cubic YB$_{6}$(110) surface (Pm$\bar{3}$m) (5.8 Å film) was studied in HISS (remark: doubtful: it includes the strain energy of another functional's geometry), where its surface energy equals 3.17 J/m². Silicon-site antimony (Sb$_\text{Si}$) (site 6 of 14) in triclinic ordered Ge$_{0.125}$Si$_{0.875}$ (P1) (1 in 28) was studied in GGA-PBEsol, where its computed widest gap near the Fermi level equals 0.417 eV and its computed gap between filled and empty levels equals 0.000 eV. Within GGA-PBEsol, the (100) surface of Fe3RhPd2 (Cmmm) (7.5 Å film) is found to have a net moment of 1.80 μB per atom. Within EV93, tetragonal SnPb$_{4}$S$_{5}$(110) surface (I4/m) (6.6 Å film) is found to have an electron affinity of 2.52 eV. Within HSE06, a neutral Ge vacancy (site 2 of 7) in Sn3Ge7Si2 (P3m1) (36-atom cell, from the pure elements) (remark: doubtful: it includes the strain energy of another functional's geometry) is found to have a defect formation energy of 2.71 eV. Within OFR2, P substituting for Te (4-fold site) in Rh3Te8 (R-3) (1 in 24) is found to have a substitution energy of 0.18 eV. Neutral scandium on the gallium site (Sc$_\text{Ga}$) in trigonal GaAgSc (P31m) (27-atom cell) was studied in r²SCAN, where its density of states within about 0.4 eV of the Fermi level equals 0.497 states/eV per atom. Within r²SCAN, orthorhombic Ga$_{2}$BAs$_{2}$Sb(100) surface (Imm2) (9.7 Å film) is found to have a surface energy of 0.74 J/m². Within r²SCAN, hexagonal WCa$_{3}$N$_{3}$(0001) surface (P6$_{3}$/m) (7.5 Å film) (remark: doubtful) is found to have a work function of 2.74 eV. Within r²SCAN, titanium-site zirconium (Zr$_\text{Ti}$) in tetragonal GaTi$_{2}$ (I4/mmm) (1 in 18) is found to have a substitution energy of 0.30 eV. The (010) surface of Ta11W (Cmmm) (6.9 Å film) was studied in r2SCAN+SOC (remark: doubtful: it includes the strain energy of another functional's geometry), where its surface energy equals 2.64 J/m². rhombohedral In$_{3}$RhCa$_{2}$ (R$\bar{3}$m) was studied in GGA-PBEsol, where its density of states within about 0.4 eV of the Fermi level equals 0.530 states/eV per atom. Within GGA-PBEsol, orthorhombic Al$_{5}$GaSb$_{6}$ (Pmm2) is found to have an onset of strong absorption (10 per μm) of 1.781 eV, a reflectance at 589 nm of 43.66 %, a refractive index at 589 nm of 4.688, an extinction coefficient at 589 nm of 0.964, a refractive index at 193 nm of 0.785 and an extinction coefficient at 193 nm of 2.132. monoclinic PdZr$_{2}$Se$_{6}$ (C2/m) was studied in PET-OMAD-S (machine-learned potential) (remark: without LO-TO splitting), where its top optical phonon equals 271 cm⁻¹. Nickel-site zinc (Zn$_\text{Ni}$) in cubic NiSrO$_{3}$ (1 in 8) was studied in AM05 (remark: doubtful), where its density of states within about 0.4 eV of the Fermi level equals 1.035 states/eV per atom, its spin polarisation near the Fermi level equals -39.67 %, its net spin moment of the cell equals 7.259 μB and its largest spin moment on one atom equals 0.365 μB. Within HSE06, fluorine-site oxygen (O$_\text{F}$) (site 1 of 3) in monoclinic ZnCuF$_{5}$ (C2/c) (1 in 20) (remark: not the ground state) is found to have a substitution energy of 2.82 eV. hexagonal Na$_{3}$Ba$_{3}$PBi$_{2}$(10$\bar{1}$0) surface (P$\bar{6}$2m) (21.7 Å film) was studied in HSE06, where its mean distance to the nearest neighbour equals 3.245 Å, its distance between the film's outermost nuclei equals 20.27 Å and its shortest distance between two atoms equals 3.115 Å. The (110) surface of ScHfIrCu (F-43m) (9.1 Å film) was studied in HSE06, where its computed band gap equals 0.00 eV. monoclinic YS$_{2}$(010) surface (C2/m) (8.5 Å film) was studied in LDA (remark: doubtful: it includes the strain energy of another functional's geometry), where its surface energy equals 0.92 J/m². Within LDA, hexagonal Cu$_{2}$Au$_{3}$Zr$_{3}$ (P$\bar{6}$2m) is found to have a density of states within about 0.4 eV of the Fermi level of 0.923 states/eV per atom. Within r²SCAN, NiAs-type SnPt is found to have a lattice constant a of 4.139 Å and a lattice constant c of 5.483 Å. Experimentally, it has a = 4.1, c = 5.43 Å (NiAs type, composition may deviate from nominal). orthorhombic Sc$_{4}$O (Cmce) was studied in GGA-PBEsol, where its energy of formation equals -1.21 eV per atom. The (010) surface of Ti6MoCo5 (Cmmm) (6.3 Å film) was studied in MACE-MPA-0 (machine-learned potential), where its surface energy equals 2.08 J/m². Within MACE-MPA-0 (machine-learned potential), pyrite PdN$_{2}$(001) surface (Pa$\bar{3}$) (7.3 Å film) (remark: doubtful: the cells may differ in a second way, such as a distortion that only some of them made, so their differences needn't come from the stated change) is found to have a surface energy of -0.51 J/m². Within BEEF-vdW, rhombohedral Ga$_{4}$N$_{3}$P(11$\bar{2}$0) surface (R3m) (5.0 Å film) is found to have a computed band gap of 0.81 eV. tetragonal Al$_{2}$PtRh (P4/mmm) was studied in sX-LDA, where its computed band gap equals 0.00 eV. A neutral platinum monovacancy (V$_\text{Pt}$) (6-fold site) in trigonal AlPtTh (P31m) (54-atom cell) was studied in r²SCAN, where its mean outward shift of the defect site's first shell of neighbours equals -0.010 Å and its largest shift of a host atom equals 0.105 Å. Within GGA-PBEsol, titanium-site bismuth (Bi$_\text{Ti}$) (site 1 of 2) in monoclinic Ti$_{2}$La$_{2}$SiO$_{9}$ (C2/m) (1 in 4) (remark: doubtful) is found to have a net spin moment of the cell of 0.476 μB and a largest spin moment on one atom of 0.095 μB. cubic FeRuZrSc(110) surface (F$\bar{4}$3m) (8.9 Å film) was studied in GGA-PBEsol, where its mean distance to the nearest neighbour equals 2.654 Å, its distance between the film's outermost nuclei equals 6.929 Å and its shortest distance between two atoms equals 2.617 Å. Within HSE06, tetragonal SnRhSr(100) surface (P4/nmm) (6.7 Å film) is found to have a density of states within about 0.2 eV of the Fermi level of 0.448 states/eV per atom. The (010) surface of La2ScInO6 (P21/c) (5.7 Å film) was studied in GGA-PBEsol, where its electron affinity equals 2.01 eV. Within vdW-DF3-opt1, trigonal In$_{2}$AgNi$_{2}$(11$\bar{2}$0) surface (P3m1) (8.6 Å film) is found to have a work function of 4.57 eV.